Computed values

Sn4ZrS9Te [P3m1] by r2SCAN+D3(BJ) -> volume 23.8 Å³ per atom